LiGaGeSeS3 [P1] by PET-OMat-S+D3(BJ) (machine-learned potential) => GH 17.66 GPa, aggregate Young's modulus Y (VRH) 44.74 GPa, Poisson's ratio from the Hill-averaged bulk and shear moduli 0.267, longitudinal sound speed in the polycrystalline material 3.976 km s⁻¹, vt (polycrystal) 2.243 km s⁻¹, Debye temperature from elastic constants 265.4 K
CuIn3Sb2Te2 [P-4m2] by DFT (PBEsol) => GH 19.95 GPa, aggregate Young's modulus Y (VRH) 52.30 GPa, elastic stiffness constant C11 77.45 GPa, elastic stiffness constant C12 23.74 GPa, elastic stiffness constant C13 37.66 GPa, elastic stiffness constant C33 62.14 GPa
Sr4SnSe5 [R-3m] by PET-MAD-S 1.6 (machine-learned potential) => GH 29.73 GPa, aggregate Young's modulus Y (VRH) 73.23 GPa, elastic stiffness constant C11 81.91 GPa, elastic stiffness constant C12 22.84 GPa, elastic stiffness constant C13 30.83 GPa, elastic stiffness constant C33 76.74 GPa
Mg4SnGeO8 [F-43m] by DFT (PBEsol) => GH 79.15 GPa, aggregate Young's modulus Y (VRH) 203.4 GPa, highest Γ-point phonon frequency of the simulation cell 749.4 cm^-1, excess enthalpy over a mechanical mixture of Fd-3m Mg2GeO4 and Fd-3m Mg2SnO4 11.91 meV atom⁻¹, Poisson's ratio from the Hill-averaged bulk and shear moduli 0.285, longitudinal sound speed in the polycrystalline material 7.553 km s⁻¹
Eu10MgCd [I4/mmm] by MACE-MPA-0 (machine-learned potential) => GH 12.06 GPa, aggregate Young's modulus Y (VRH) 28.50 GPa, elastic stiffness constant C11 31.20 GPa, elastic stiffness constant C12 5.44 GPa, elastic stiffness constant C13 11.32 GPa, elastic stiffness constant C33 17.82 GPa
VNbW2C2 [Pm] by SevenNet-0 (machine-learned potential) => GH 76.69 GPa, aggregate Young's modulus Y (VRH) 206.2 GPa, Poisson's ratio from the Hill-averaged bulk and shear moduli 0.344, longitudinal sound speed in the polycrystalline material 5.254 km s⁻¹, vt (polycrystal) 2.560 km s⁻¹, Debye temperature from elastic constants 367.4 K
Y3LuZn2In2 [I4mm] by SevenNet-l3i5 (machine-learned potential) (remark: doubtful: it relaxed to a cell whose proportions differ from the given one's by over 8%) => GH 15.63 GPa, aggregate Young's modulus Y (VRH) 43.17 GPa, highest Γ-point phonon frequency of the simulation cell 141.4 cm^-1, excess enthalpy over a mechanical mixture of P4/mmm Y2ZnIn and P4/mmm Lu2ZnIn 1.775 meV atom⁻¹, Poisson's ratio from the Hill-averaged bulk and shear moduli 0.381, longitudinal sound speed in the polycrystalline material 3.466 km s⁻¹
CdHgSTe [Cm] by Stillinger-Weber (force field) => GH 21.07 GPa, aggregate Young's modulus Y (VRH) 55.63 GPa, Poisson's ratio from the Hill-averaged bulk and shear moduli 0.320, longitudinal sound speed in the polycrystalline material 3.435 km s⁻¹, vt (polycrystal) 1.767 km s⁻¹, Debye temperature from elastic constants 191.6 K
CuSc4C2S [P-6m2] by PET-OMat-S (machine-learned potential) => GH 48.83 GPa, aggregate Young's modulus Y (VRH) 125.4 GPa, elastic stiffness constant C11 192.4 GPa, elastic stiffness constant C12 62.61 GPa, elastic stiffness constant C13 57.84 GPa, elastic stiffness constant C33 141.4 GPa
TaNbSiC3 [P3m1] by PET-OMat-S (machine-learned potential) => GH 58.98 GPa, aggregate Young's modulus Y (VRH) 160.1 GPa, elastic stiffness constant C11 291.0 GPa, elastic stiffness constant C12 115.2 GPa, elastic stiffness constant C13 129.2 GPa, elastic stiffness constant C33 365.6 GPa
Ga3AlP3Sb [R3m] by PET-OMat-S (machine-learned potential) => GH 37.65 GPa, aggregate Young's modulus Y (VRH) 94.27 GPa, elastic stiffness constant C11 112.4 GPa, elastic stiffness constant C12 37.23 GPa, elastic stiffness constant C13 33.23 GPa, elastic stiffness constant C33 140.2 GPa
In5P4Sb [Cm] by MACE-MPA-0 (machine-learned potential) => GH 24.62 GPa, aggregate Young's modulus Y (VRH) 65.02 GPa, Poisson's ratio from the Hill-averaged bulk and shear moduli 0.321, empirical Vickers hardness estimate 3.717 GPa, longitudinal sound speed in the polycrystalline material 4.396 km s⁻¹, vt (polycrystal) 2.259 km s⁻¹